Compound & Space group & Case & Theory & out-of-plane strain normal to (001) [%] \\
\hline
CdSiP2 chalcopyrite & - & (001) biaxial strain, ε = -0.75% & HSE06 & 0.887 \\
tetragonal Mo2B & I4/mcm & +0.5% biaxial strain in the (001) plane & r2SCAN & -0.418 \\
Cr3Rh4 & I4/mmm & (001) biaxial strain, ε = -3% & r2SCAN & 3.084 \\
Hf2Ir2Co2GaAl & P-4m2 & (001) biaxial strain, ε = -0.8% & PBEsol & 1.051 \\